{"formula": "HfZr", "sg": "P-6m2", "case": "neutral Zr vacancy, under +3% of biaxial strain in the (0001) plane, 36-atom cell, Hf-rich", "xc": "PET-OMAD-S (machine-learned potential)", "formation energy [eV]": 2.37}
{"formula": "Co3Ni", "sg": "I4/mmm", "xc": "BLYP", "net magnetization [Bohr magnetons per atom]": 1.37}